Relaxed structures from a DFT study of these cases:
- MoO2Cl2 adsorbed on a full inhibitor layer of butanethiol (bound by BuSH → C4H9S* + H*; 4.4 per nm²) on bare NiSi(010), in the setting Pnma, whose b is the shortest axis
- the reaction [C4H9S]* + MoO2Cl2 → Cl* + [C4H9S]MoO2Cl at a full inhibitor layer of butanethiol (bound by BuSH → C4H9S* + H*; 4.4 per nm²) on bare NiSi(010), in the setting Pnma, whose b is the shortest axis
- the reaction MoO2Cl2 → MoOCl2* + O* at a full inhibitor layer of butanethiol (bound by BuSH → C4H9S* + H*; 4.4 per nm²) on bare NiSi(010), in the setting Pnma, whose b is the shortest axis
- MoO2Cl2 adsorbed on a full inhibitor layer of butanethiol (bound by BuSH → C4H9S* + H*; 4.4 per nm²), less one molecule per cell, on bare NiSi(010), in the setting Pnma, whose b is the shortest axis
- the reaction MoO2Cl2 → MoO2Cl* + Cl* at a full inhibitor layer of butanethiol (bound by BuSH → C4H9S* + H*; 4.4 per nm²), less one molecule per cell, on bare NiSi(010), in the setting Pnma, whose b is the shortest axis
- the reaction MoO2Cl2 → MoOCl2* + O* at a full inhibitor layer of butanethiol (bound by BuSH → C4H9S* + H*; 4.4 per nm²), less one molecule per cell, on bare NiSi(010), in the setting Pnma, whose b is the shortest axis
- the reaction MoO2Cl2 → MoO2Cl2* (between the inhibitors) at a full inhibitor layer of butanethiol (bound by BuSH → C4H9S* + H*; 4.4 per nm²), less one molecule per cell, on bare NiSi(010), in the setting Pnma, whose b is the shortest axis
- the reaction [C4H9S]* + MoO2Cl2 → Cl* + [C4H9S]MoO2Cl at a full inhibitor layer of butanethiol (bound by BuSH → C4H9S* + H*; 4.4 per nm²), less one molecule per cell, on bare NiSi(010), in the setting Pnma, whose b is the shortest axis

They can include metastable forms and reference structures, such as a clean host or a free molecule. Learned potentials proposed many of the starting structures, and made any amorphous part.

A slab (C20Cl2H50MoNi40O2S5Si40), relaxed in r2SCAN+rVV10 with the first 32 atoms held:
160
Lattice="10.1792 0 0 0 11.0949 0 0 0 27.5" pbc="T T F"
Si 4.181 0.468 6
Si 9.271 0.468 6
Si 1.636 2.305 6
Si 6.726 2.305 6
Ni 5.048 3.819 6
Ni 10.138 3.819 6
Ni 2.503 4.502 6
Ni 7.593 4.502 6
Si 4.181 6.016 6
Si 9.271 6.016 6
Si 1.636 7.853 6
Si 6.726 7.853 6
Ni 5.048 9.367 6
Ni 10.138 9.367 6
Ni 2.503 10.049 6
Ni 7.593 10.049 6
Ni 2.586 1.045 7.674
Ni 7.676 1.045 7.674
Ni 0.041 1.728 7.674
Ni 5.131 1.728 7.674
Si 3.453 3.242 7.674
Si 8.543 3.242 7.674
Si 0.908 5.079 7.674
Si 5.998 5.079 7.674
Ni 2.586 6.593 7.674
Ni 7.676 6.593 7.674
Ni 0.041 7.276 7.674
Ni 5.131 7.276 7.674
Si 3.453 8.79 7.674
Si 8.543 8.79 7.674
Si 0.908 10.626 7.674
Si 5.998 10.626 7.674
Si 4.19 0.48 9.331
Si 9.286 0.477 9.33
Si 1.651 2.316 9.337
Si 6.693 2.343 9.297
Si 4.187 5.991 9.313
Si 9.264 5.993 9.313
Si 1.637 7.867 9.31
Si 6.721 7.876 9.307
Ni 5.027 9.374 9.347
Ni 2.511 10.055 9.336
Ni 5.013 3.812 9.366
Ni 10.136 3.817 9.359
Ni 2.497 4.489 9.393
Ni 7.578 4.498 9.379
Ni 10.121 9.377 9.353
Ni 7.573 10.044 9.355
Ni 7.633 1.034 10.874
Si 0.963 10.692 10.939
Ni 2.634 1.074 11.017
Si 0.878 5.141 11.031
Si 5.961 5.114 11.037
Ni 2.607 6.585 10.957
Ni 7.662 6.597 10.962
Ni 5.159 7.25 10.972
Ni 0.021 7.284 10.953
Si 3.438 8.731 10.999
Si 8.505 8.749 11.027
Ni 5.107 1.711 11.06
Ni 0.1 1.757 11.076
Si 8.583 3.212 11.053
Si 3.483 3.256 11.138
Si 5.905 10.63 11.054
Si 9.205 0.403 12.449
Si 6.724 2.376 12.498
Ni 10.113 9.429 12.474
Ni 7.499 10.065 12.498
Ni 10.151 3.883 12.638
Ni 7.549 4.46 12.56
Ni 2.448 4.552 12.622
Si 9.172 6.005 12.621
Si 1.543 7.82 12.551
Si 6.742 7.939 12.628
Ni 4.946 9.294 12.601
Ni 2.408 9.967 12.552
Si 4.108 0.347 12.715
Si 1.668 2.368 12.669
Ni 5.068 3.929 12.74
Si 4.097 6.063 12.683
H 9.307 6.718 13.919
H 1.523 7.183 13.88
H 7.024 7.287 13.931
S 7.656 0.689 14.007
H 1.902 1.747 13.991
H 4.277 0.999 14.054
S 4.18 7.786 14.203
S 1.031 10.302 14.266
S 1.136 4.661 14.437
S 6.345 4.766 14.416
H 2.617 3.003 15.445
H 1.354 8.185 15.431
H 7.727 3.093 15.462
H 9.177 0.028 15.682
H 5.976 7.104 15.67
C 1.07 9.196 15.726
C 8.142 0.368 15.764
H 0.427 1.964 15.828
H 5.571 1.974 15.781
C 1.789 3.62 15.799
C 6.878 3.69 15.796
C 4.951 7.441 15.821
H 7.278 9.502 15.835
H 4.087 5.503 16.062
H 0.038 9.156 16.086
H 8.134 1.324 16.285
H 4.971 8.422 16.305
C 5.761 2.856 16.406
H 4.83 3.432 16.39
C 7.235 10.437 16.406
H 6.196 10.784 16.358
C 0.722 2.791 16.486
H 2.184 4.362 16.497
H 7.259 4.401 16.534
H 3.035 9.602 16.498
H 10.005 3.404 16.644
C 4.149 6.437 16.629
Cl 8.606 6.883 16.624
H 3.121 6.791 16.762
C 1.991 9.754 16.798
H 1.85 10.836 16.88
H 2.121 1.664 17.661
H 4.8 0.685 17.806
C 1.219 2.262 17.828
C 6.073 2.449 17.844
H 5.827 5.825 17.827
H 7.051 1.96 17.884
H 8.634 9.75 17.896
C 7.631 10.189 17.862
H 10.077 0.552 17.979
C 4.801 6.181 17.987
H 1.812 8.018 18.071
H 6.666 8.278 18.14
C 1.714 9.107 18.153
H 3.865 4.251 18.308
O 0.849 5.537 18.283
H 7.697 0.049 18.39
H 1.522 3.111 18.448
H 0.669 9.298 18.422
C 5.013 1.541 18.451
H 6.184 3.351 18.452
Mo 9.407 5.951 18.533
H 4.887 7.127 18.529
H 5.634 9.666 18.488
C 0.172 1.437 18.558
H 4.074 2.079 18.595
C 6.65 9.276 18.575
H 9.446 2.026 18.726
C 4.031 5.188 18.844
O 8.485 4.577 18.893
H 3.051 5.582 19.112
H 3.663 9.368 19.064
C 2.62 9.624 19.259
H 2.557 10.712 19.342
H 5.324 1.156 19.425
H 0.531 1.094 19.531
H 6.884 9.184 19.636
H 4.573 4.956 19.763
Cl 9.259 7.463 20.224
H 2.348 9.195 20.225

A slab (C20Cl2H50MoNi40O2S5Si40), relaxed in r2SCAN+rVV10 with the first 32 atoms held:
160
Lattice="10.1792 0 0 0 11.0949 0 0 0 27.5" pbc="T T F"
Si 4.181 0.468 6
Si 9.271 0.468 6
Si 1.636 2.305 6
Si 6.726 2.305 6
Ni 5.048 3.819 6
Ni 10.138 3.819 6
Ni 2.503 4.502 6
Ni 7.593 4.502 6
Si 4.181 6.016 6
Si 9.271 6.016 6
Si 1.636 7.853 6
Si 6.726 7.853 6
Ni 5.048 9.367 6
Ni 10.138 9.367 6
Ni 2.503 10.049 6
Ni 7.593 10.049 6
Ni 2.586 1.045 7.674
Ni 7.676 1.045 7.674
Ni 0.041 1.728 7.674
Ni 5.131 1.728 7.674
Si 3.453 3.242 7.674
Si 8.543 3.242 7.674
Si 0.908 5.079 7.674
Si 5.998 5.079 7.674
Ni 2.586 6.593 7.674
Ni 7.676 6.593 7.674
Ni 0.041 7.276 7.674
Ni 5.131 7.276 7.674
Si 3.453 8.79 7.674
Si 8.543 8.79 7.674
Si 0.908 10.626 7.674
Si 5.998 10.626 7.674
Si 4.19 0.48 9.33
Si 9.287 0.478 9.329
Si 1.65 2.315 9.337
Si 6.694 2.344 9.296
Si 4.187 5.988 9.311
Si 9.263 5.995 9.315
Si 1.635 7.866 9.311
Si 6.724 7.876 9.308
Ni 5.028 9.374 9.348
Ni 2.51 10.054 9.337
Ni 5.013 3.812 9.366
Ni 10.135 3.818 9.359
Ni 2.497 4.488 9.396
Ni 7.578 4.5 9.379
Ni 10.121 9.375 9.351
Ni 7.575 10.045 9.356
Ni 7.635 1.037 10.875
Si 0.96 10.691 10.941
Ni 2.633 1.074 11.016
Si 0.874 5.141 11.032
Si 5.963 5.111 11.041
Ni 2.606 6.583 10.957
Ni 7.662 6.596 10.969
Ni 5.16 7.25 10.965
Ni 0.02 7.282 10.961
Si 3.435 8.73 10.999
Si 8.509 8.75 11.027
Ni 5.109 1.713 11.058
Ni 0.098 1.758 11.076
Si 8.581 3.215 11.051
Si 3.486 3.253 11.138
Si 5.907 10.635 11.052
Si 9.205 0.403 12.451
Si 6.725 2.377 12.499
Ni 10.113 9.428 12.481
Ni 2.408 9.97 12.549
Ni 7.501 10.065 12.495
Ni 10.147 3.882 12.637
Ni 2.446 4.547 12.617
Ni 7.551 4.46 12.566
Si 9.169 6.009 12.637
Si 1.545 7.821 12.554
Si 6.745 7.94 12.631
Ni 4.952 9.297 12.593
Si 4.108 0.349 12.714
Si 1.667 2.365 12.671
Ni 5.071 3.925 12.746
Si 4.1 6.05 12.67
H 9.292 6.714 13.944
H 1.527 7.179 13.882
H 7.023 7.29 13.938
S 7.653 0.678 14.013
H 1.903 1.747 13.995
H 4.282 1.003 14.052
S 4.201 7.777 14.17
S 1.033 10.297 14.269
S 1.131 4.653 14.426
S 6.355 4.758 14.43
H 1.486 8.209 15.434
H 2.601 3.009 15.476
H 7.782 3.124 15.498
H 9.195 0.055 15.685
H 5.925 7.07 15.715
C 1.147 9.201 15.732
H 7.41 9.394 15.723
C 8.137 0.317 15.762
H 0.393 1.974 15.834
H 5.641 1.988 15.847
C 1.762 3.624 15.807
C 6.927 3.717 15.827
C 4.893 7.412 15.815
H 4.06 5.457 16.005
H 0.125 9.102 16.111
H 8.05 1.246 16.323
H 4.888 8.384 16.316
C 7.303 10.292 16.345
H 6.241 10.567 16.314
H 3.097 9.764 16.439
C 0.692 2.798 16.493
C 5.828 2.878 16.462
H 4.89 3.443 16.453
H 2.147 4.376 16.501
H 7.304 4.454 16.545
H 2.987 6.735 16.547
C 4.032 6.404 16.553
H 9.982 3.419 16.656
C 2.055 9.822 16.78
H 1.827 10.888 16.875
Cl 9.497 6.452 17.088
H 2.106 1.682 17.668
C 1.194 2.267 17.833
H 8.767 9.667 17.798
C 7.72 9.99 17.785
H 5.015 0.635 17.874
H 7.153 2.031 17.946
C 6.157 2.484 17.901
H 6.917 7.979 17.882
H 10.073 0.536 17.986
H 5.552 5.859 17.98
C 4.512 6.202 17.987
H 2.092 8.08 18.057
C 1.887 9.153 18.14
H 3.66 4.232 18.296
C 6.849 8.924 18.425
H 0.837 9.232 18.441
H 5.801 9.23 18.422
H 7.677 10.909 18.378
C 5.134 1.527 18.496
H 1.479 3.113 18.464
H 6.221 3.391 18.512
H 4.519 7.168 18.505
C 0.157 1.428 18.56
H 4.153 2 18.574
H 9.423 2.006 18.726
C 3.654 5.217 18.766
H 2.612 5.548 18.819
H 3.827 9.667 18.965
C 2.769 9.769 19.216
Mo 9.143 5.9 19.268
H 2.563 10.836 19.329
H 0.515 1.101 19.538
H 5.422 1.2 19.497
O 7.515 5.493 19.483
H 7.136 8.74 19.461
O 10.125 4.587 19.67
H 4.019 5.098 19.788
H 2.608 9.289 20.183
Cl 9.713 7.688 20.549

A slab (C20Cl2H50MoNi40O2S5Si40), relaxed in r2SCAN+rVV10 with the first 32 atoms held:
160
Lattice="10.1792 0 0 0 11.0949 0 0 0 27.5" pbc="T T F"
Si 4.181 0.468 6
Si 9.271 0.468 6
Si 1.636 2.305 6
Si 6.726 2.305 6
Ni 5.048 3.819 6
Ni 10.138 3.819 6
Ni 2.503 4.502 6
Ni 7.593 4.502 6
Si 4.181 6.016 6
Si 9.271 6.016 6
Si 1.636 7.853 6
Si 6.726 7.853 6
Ni 5.048 9.367 6
Ni 10.138 9.367 6
Ni 2.503 10.049 6
Ni 7.593 10.049 6
Ni 2.586 1.045 7.674
Ni 7.676 1.045 7.674
Ni 0.041 1.728 7.674
Ni 5.131 1.728 7.674
Si 3.453 3.242 7.674
Si 8.543 3.242 7.674
Si 0.908 5.079 7.674
Si 5.998 5.079 7.674
Ni 2.586 6.593 7.674
Ni 7.676 6.593 7.674
Ni 0.041 7.276 7.674
Ni 5.131 7.276 7.674
Si 3.453 8.79 7.674
Si 8.543 8.79 7.674
Si 0.908 10.626 7.674
Si 5.998 10.626 7.674
Si 6.706 7.969 9.205
Si 4.193 0.472 9.336
Ni 5.026 3.782 9.344
Ni 10.13 3.788 9.338
Si 4.167 5.962 9.291
Si 9.342 5.971 9.312
Si 1.596 7.853 9.333
Ni 10.116 9.388 9.348
Si 9.24 0.539 9.383
Si 1.624 2.291 9.351
Si 6.741 2.296 9.362
Ni 2.483 4.472 9.375
Ni 7.594 4.473 9.357
Ni 5.021 9.394 9.354
Ni 2.5 10.044 9.387
Ni 7.579 10.099 9.376
Ni 7.671 6.637 10.627
Ni 5.179 7.25 10.896
Ni 2.602 1.043 10.997
Ni 5.138 1.701 11.049
Si 0.868 5.093 11.01
Si 5.968 5.102 10.96
Ni 2.59 6.579 10.959
Si 3.48 8.702 11.005
Si 8.56 8.817 11.029
Si 0.881 10.674 10.985
Ni 7.638 1.095 11.136
Si 3.453 3.215 11.096
Si 8.595 3.306 11.114
Ni 10.175 7.231 11.122
Si 6.001 10.614 11.1
Ni 0.022 1.731 11.159
Si 6.847 7.787 12.404
Ni 7.561 4.666 12.481
Ni 2.444 9.973 12.473
Si 4.133 0.295 12.631
Si 1.638 2.39 12.625
Si 6.683 2.55 12.638
Ni 4.971 3.971 12.615
Ni 2.431 4.557 12.569
Si 4.14 6.041 12.629
Si 1.625 7.841 12.58
Ni 10.115 9.382 12.589
Si 9.199 0.378 12.659
Ni 10.107 3.998 12.712
Ni 5.093 9.188 12.673
Ni 7.515 9.944 12.774
Si 9.304 6.22 12.979
O 7.591 6.549 13.304
H 6.1 9.875 13.648
H 1.944 1.783 13.941
H 4.361 0.921 13.953
H 1.689 7.273 13.953
S 4.359 7.609 14.234
S 1.224 10.292 14.271
H 9.396 7.266 14.396
S 8.005 0.476 14.474
S 1.32 4.671 14.528
S 6.012 3.332 14.6
H 2.95 3.113 15.241
H 6.371 6.564 15.151
H 2.046 8.355 15.495
H 4.349 1.886 15.642
Mo 9.829 6.091 15.585
C 5.548 7.149 15.557
H 5.975 1.221 15.707
H 0.951 1.93 15.845
C 2.182 3.656 15.788
O 8.559 5.037 15.772
C 1.771 9.375 15.759
C 5.387 2.126 15.863
H 5.951 8.118 15.866
H 3.851 9.927 15.873
H 9.384 10.195 15.861
C 8.837 0.019 16.044
H 9.536 0.831 16.249
H 2.747 0.069 16.446
H 2.658 4.383 16.445
H 0.904 9.324 16.42
C 2.927 10.086 16.443
C 1.24 2.729 16.535
H 4.777 5.378 16.487
C 4.841 6.449 16.706
H 0.324 3.267 16.804
H 3.811 6.806 16.784
Cl 8.802 7.891 16.784
H 7.294 10.001 17.027
H 7.704 2.667 17.087
H 6.99 4.239 17.19
C 7.872 10.913 17.198
H 7.165 0.643 17.283
C 5.551 2.652 17.283
Cl 1.193 6.207 17.376
H 4.775 3.393 17.501
H 2.884 1.798 17.572
C 6.924 3.235 17.607
C 1.869 2.138 17.8
H 5.345 1.802 17.946
H 3.219 8.496 17.86
C 3.084 9.581 17.876
H 6.554 6.249 18.016
C 5.549 6.681 18.04
H 5.168 10.155 18.045
H 1.309 1.238 18.081
H 5.694 7.759 18.175
H 2.147 9.753 18.418
H 9.488 10.103 18.371
C 8.654 10.799 18.508
C 4.239 10.237 18.615
H 9.091 0.683 18.74
H 2.473 4.003 18.746
H 4.047 0.204 18.785
C 1.911 3.098 18.98
C 7.215 3.268 19.099
H 4.578 5.054 19.102
C 4.748 6.127 19.21
H 0.904 3.413 19.263
H 8.177 3.745 19.301
H 3.766 6.604 19.273
H 7.244 2.259 19.52
H 7.407 9.316 19.463
H 6.45 3.828 19.641
H 4.408 9.772 19.588
C 7.785 10.321 19.662
H 2.376 2.627 19.849
H 6.924 10.978 19.81
H 5.265 6.286 20.158
H 8.348 10.29 20.596

A slab (C20H50Ni40S5Si40), relaxed in r2SCAN+rVV10 with the first 32 atoms held:
155
Lattice="10.1792 0 0 0 11.0949 0 0 0 27.5" pbc="T T F"
Si 4.181 0.468 6
Si 9.271 0.468 6
Si 1.636 2.305 6
Si 6.726 2.305 6
Ni 5.048 3.819 6
Ni 10.138 3.819 6
Ni 2.503 4.502 6
Ni 7.593 4.502 6
Si 4.181 6.016 6
Si 9.271 6.016 6
Si 1.636 7.853 6
Si 6.726 7.853 6
Ni 5.048 9.367 6
Ni 10.138 9.367 6
Ni 2.503 10.049 6
Ni 7.593 10.049 6
Ni 2.586 1.045 7.674
Ni 7.676 1.045 7.674
Ni 0.041 1.728 7.674
Ni 5.131 1.728 7.674
Si 3.453 3.242 7.674
Si 8.543 3.242 7.674
Si 0.908 5.079 7.674
Si 5.998 5.079 7.674
Ni 2.586 6.593 7.674
Ni 7.676 6.593 7.674
Ni 0.041 7.276 7.674
Ni 5.131 7.276 7.674
Si 3.453 8.79 7.674
Si 8.543 8.79 7.674
Si 0.908 10.626 7.674
Si 5.998 10.626 7.674
Si 9.265 0.489 9.34
Si 6.695 2.309 9.332
Si 4.167 5.979 9.293
Si 9.286 5.98 9.307
Si 1.628 7.87 9.313
Si 6.722 7.902 9.289
Ni 5.023 9.389 9.346
Ni 10.122 9.382 9.343
Ni 2.514 10.061 9.35
Ni 7.575 10.062 9.336
Si 4.202 0.493 9.356
Si 1.65 2.298 9.35
Ni 5.015 3.796 9.353
Ni 10.136 3.8 9.355
Ni 2.494 4.474 9.395
Ni 7.576 4.475 9.39
Ni 7.687 6.592 10.873
Ni 5.125 7.282 10.909
Ni 7.627 1.028 10.96
Ni 2.624 1.051 11.024
Si 0.877 5.134 11.009
Si 5.92 5.122 11.002
Ni 2.599 6.596 10.963
Ni 0.03 7.283 11.005
Si 3.429 8.753 11.026
Si 8.548 8.811 11.013
Si 0.948 10.657 10.967
Ni 0.064 1.739 11.091
Ni 5.163 1.681 11.133
Si 3.493 3.221 11.133
Si 8.55 3.188 11.062
Si 5.962 10.587 11.072
Ni 7.545 4.554 12.406
Si 9.201 0.35 12.454
Si 6.812 7.81 12.46
Ni 10.101 3.92 12.632
Ni 2.428 4.542 12.599
Si 1.58 7.83 12.588
Ni 10.097 9.397 12.556
Ni 2.4 9.972 12.572
Si 4.112 0.29 12.675
Si 1.644 2.381 12.658
Ni 4.994 3.984 12.694
Si 4.111 6.055 12.652
Si 9.158 6.083 12.66
Ni 5.038 9.203 12.686
Ni 7.477 9.962 12.727
Si 6.683 2.487 12.78
H 6.029 9.9 13.639
H 1.645 7.252 13.948
H 4.339 0.876 14.015
H 1.912 1.776 13.987
H 9.196 6.771 13.987
S 7.78 0.805 14.06
S 4.318 7.587 14.323
S 1.049 10.298 14.332
S 1.094 4.745 14.387
S 5.883 3.431 14.762
H 5.944 5.99 15.128
H 6.586 7.644 15.148
H 3.841 2.35 15.439
C 5.713 7.026 15.382
H 9.524 1.235 15.624
H 1.573 2.701 15.646
H 1.872 8.366 15.573
C 8.463 1.015 15.76
C 1.5 9.357 15.839
H 5.24 1.36 15.86
C 4.84 2.379 15.87
C 1.47 3.762 15.886
H 8.611 9.991 16.056
H 3.484 10.135 16.064
H 7.952 1.896 16.154
H 2.434 4.129 16.246
H 0.58 9.235 16.418
H 9.618 3.553 16.521
C 2.54 10.146 16.623
C 8.246 10.869 16.602
H 2.235 0.105 16.684
C 5.325 7.166 16.842
H 7.172 10.709 16.764
C 0.366 3.979 16.915
H 0.182 5.053 17.032
H 4.409 6.593 17.034
H 5.084 8.214 17.053
C 4.822 2.93 17.288
H 4.616 4.008 17.267
H 7.358 7.231 17.542
H 6.934 3.192 17.604
H 6.634 5.638 17.602
H 10.038 0.04 17.753
H 3.977 2.466 17.814
C 6.431 6.7 17.782
C 8.969 10.982 17.942
H 6.327 1.597 18.029
H 3.013 8.54 17.979
C 2.751 9.601 18.032
H 1.118 2.36 18.129
C 6.096 2.668 18.08
C 0.709 3.368 18.276
H 9.126 8.851 18.317
H 4.786 10.323 18.252
H 8.623 0.785 18.467
H 2.617 4.388 18.531
H 1.806 9.654 18.585
C 8.762 9.754 18.816
C 3.83 10.37 18.783
H 3.562 0.331 18.877
H 9.967 3.24 18.854
H 7.701 9.605 19.032
C 1.688 4.218 19.079
C 6.061 6.933 19.24
H 1.253 5.196 19.3
H 5.895 7.996 19.433
C 5.976 3.097 19.535
H 5.135 6.411 19.496
H 5.742 4.16 19.61
H 9.287 9.843 19.769
H 3.986 9.974 19.789
H 6.841 6.586 19.92
H 5.176 2.547 20.037
H 1.95 3.744 20.027
H 6.901 2.919 20.086

A slab (C20Cl2H50MoNi40O2S5Si40), relaxed in r2SCAN+rVV10 with the first 32 atoms held:
160
Lattice="10.1792 0 0 0 11.0949 0 0 0 27.5" pbc="T T F"
Si 4.181 0.468 6
Si 9.271 0.468 6
Si 1.636 2.305 6
Si 6.726 2.305 6
Ni 5.048 3.819 6
Ni 10.138 3.819 6
Ni 2.503 4.502 6
Ni 7.593 4.502 6
Si 4.181 6.016 6
Si 9.271 6.016 6
Si 1.636 7.853 6
Si 6.726 7.853 6
Ni 5.048 9.367 6
Ni 10.138 9.367 6
Ni 2.503 10.049 6
Ni 7.593 10.049 6
Ni 2.586 1.045 7.674
Ni 7.676 1.045 7.674
Ni 0.041 1.728 7.674
Ni 5.131 1.728 7.674
Si 3.453 3.242 7.674
Si 8.543 3.242 7.674
Si 0.908 5.079 7.674
Si 5.998 5.079 7.674
Ni 2.586 6.593 7.674
Ni 7.676 6.593 7.674
Ni 0.041 7.276 7.674
Ni 5.131 7.276 7.674
Si 3.453 8.79 7.674
Si 8.543 8.79 7.674
Si 0.908 10.626 7.674
Si 5.998 10.626 7.674
Si 9.292 0.467 9.324
Si 1.663 2.309 9.344
Si 6.686 2.319 9.326
Si 4.188 6.02 9.337
Si 9.26 5.979 9.303
Si 1.643 7.882 9.314
Si 6.701 7.869 9.305
Ni 5.019 9.373 9.338
Ni 7.575 10.049 9.324
Ni 2.516 10.065 9.33
Si 4.185 0.497 9.355
Ni 5.012 3.819 9.386
Ni 10.143 3.81 9.352
Ni 2.509 4.491 9.402
Ni 7.564 4.496 9.381
Ni 10.127 9.381 9.365
Ni 7.666 1.021 10.915
Ni 0.018 7.268 10.93
Ni 2.621 1.062 11.042
Ni 0.072 1.739 11.047
Si 8.58 3.217 11.028
Si 0.894 5.138 11.029
Si 5.946 5.131 11.049
Ni 2.611 6.614 10.975
Ni 7.652 6.602 10.969
Ni 5.139 7.308 11.025
Si 8.488 8.741 10.974
Si 1.01 10.643 10.992
Si 5.979 10.591 11.001
Si 3.407 8.805 11.066
Ni 5.115 1.665 11.161
Si 3.484 3.248 11.165
Ni 10.054 9.398 12.386
Si 9.264 0.389 12.503
Si 6.785 2.364 12.535
Ni 7.553 4.469 12.54
Si 1.525 7.861 12.537
Ni 7.535 10.045 12.526
Si 1.589 2.36 12.648
Ni 10.11 3.911 12.628
Si 9.172 6.026 12.619
Si 4.117 0.316 12.705
Ni 5.092 3.905 12.746
Ni 2.42 4.511 12.661
Si 4.087 5.996 12.677
Si 6.817 7.91 12.662
Ni 5.029 9.304 12.698
Ni 2.384 9.995 12.719
H 5.295 10.391 13.699
H 1.526 7.121 13.813
H 9.282 6.741 13.923
H 1.707 1.74 13.98
H 7.073 7.287 13.983
S 7.759 0.749 14.078
S 4.246 7.709 14.175
S 6.377 4.751 14.42
S 1.056 4.665 14.464
Cl 4.217 1.366 14.748
H 0.039 8.843 14.928
S 1.746 10.453 14.864
H 1.591 8.125 15.355
H 8.124 3.541 15.529
C 0.925 8.96 15.57
H 0.839 2.604 15.742
H 6.55 2.716 15.717
C 7.059 3.68 15.739
H 5.953 6.948 15.711
H 9.316 0.135 15.759
C 8.319 0.575 15.847
C 4.998 7.461 15.82
C 1.364 3.549 15.903
H 2.437 3.352 15.96
H 5.163 8.485 16.162
H 7.346 9.797 16.215
H 8.422 1.579 16.26
H 3.965 5.68 16.439
H 6.328 0.104 16.501
C 7.345 10.812 16.631
H 10.09 6.881 16.714
H 3.053 7.162 16.688
Mo 3.041 0.223 16.755
C 4.056 6.727 16.757
H 8.764 8.018 16.755
H 10.007 4.574 17.007
C 0.518 8.925 17.026
C 6.833 4.355 17.08
H 7.315 5.341 17.084
C 0.864 4.247 17.164
H 5.76 4.524 17.204
C 9.718 7.77 17.237
H 1.448 5.158 17.327
H 0.065 9.864 17.339
O 3.809 9.903 17.27
O 1.661 0.424 17.711
H 1.401 8.786 17.658
Cl 4.342 1.901 17.76
H 6.924 2.511 18.149
C 7.67 10.773 18.124
H 0.307 2.469 18.236
H 8.428 3.409 18.176
C 7.341 3.515 18.244
C 4.531 6.817 18.205
H 5.562 6.458 18.281
H 8.713 10.481 18.272
C 0.937 3.349 18.397
H 7.582 0.686 18.536
H 1.953 2.962 18.506
H 4.544 7.869 18.499
H 6.827 8.81 18.488
C 9.503 7.456 18.708
H 8.757 6.67 18.843
H 5.71 10.14 18.794
H 3.58 4.975 18.857
C 6.752 9.827 18.882
C 3.633 6.03 19.144
H 2.616 6.43 19.12
H 0.251 7.113 19.173
H 9.163 8.335 19.259
C 6.946 4.086 19.598
H 9.711 4.496 19.602
C 0.526 4.053 19.683
H 5.859 4.11 19.701
H 7.312 5.109 19.726
H 1.222 4.855 19.935
H 7.008 9.793 19.943
H 3.985 6.08 20.176
H 7.347 3.486 20.416
H 0.511 3.353 20.521
